Computed values

According to rev-vdW-DF2, the band of the bend of OH bonded to two Al and Hf (mixed with the bend of OH bonded to two Al; the 2nd highest in wavenumber of 3 such; 2 modes per cell) at the reacting site after the step O-H* + Hf(OMe)4 → O-Hf(OMe)3* + MeOH on hydroxylated α-Al2O3(0001), with 15.3 bridging OH per nm² (1.4 nm² cell) (remark: not checked against measurements; the product may have lower forms) has an absolute IR intensity A per cell (E-field perpendicular to the surface) of 49 km/mol. At the rev-vdW-DF2 level, the band of the antisymmetric C-H stretch of CH3 bonded to N (the highest in wavenumber of 3 such; one mode per cell) at the reacting site after the step O-H* + Hf(NEtMe)4 → O-Hf(NEtMe)3* + HNEtMe on SiO2(101) (α-cristobalite, 4.9 single silanols/nm²) (A_cell = 1.6 nm²) (remark: not checked against measurements; the product may have lower forms) shows an absolute IR intensity A per cell (E-field perpendicular to the surface) of 2.9 km/mol. At the r2SCAN+rVV10 level, the band of the Ge-H stretch of GeH bonded to three Ge (4 modes per cell) at the reacting site after the step Ge-H* + Hf(NEtMe)4 → Ge-Hf(NEtMe)3* + HNEtMe on H-passivated Ge(100)-2×1 surface made up of H–Ge–Ge–H dimers (A_cell = 1.3 nm²) (remark: not checked against measurements; this method's intensities are noisy on Si and Ge, and weak ones by twofold or more; the product may have lower forms) shows an absolute IR intensity A per cell (E-field perpendicular to the surface) of 91 km/mol. According to GGA-PBEsol, the band of the twist of SiH2 bonded to two Si (mixed with the rock of SiH3 bonded to Si; one mode per cell) at the reacting site after the step Si2H6(g) → Si2H5* + H* (at two bonded surface atoms (bare Si and bare Si)) on otherwise H-terminated Si(110) (A_cell = 1.3 nm²) (remark: not checked against measurements; the product may have lower forms; rough, from few k-points) has a sum of the two in-plane components of the infrared intensity per cell of 16 km/mol.